PET-MAD-S 1.6+D3(BJ) (machine-learned potential) predicts that Al4SbAs3 in P-43m has a Vickers hardness HV from an empirical formula of 5.567 GPa, a vL (polycrystal) of 5.369 km/s, a vt (polycrystal) of 3.071 km/s and a Debye temperature from elastic wave velocities of 351.6 K. DFT (PBEsol) gives monoclinic Ga₆N₅P in Cm, #8 (+3% uniaxial strain along [010]) a longest P–X distance (X = first-shell neighbor) of 2.267 Å and an average Poisson strain of -0.733 %.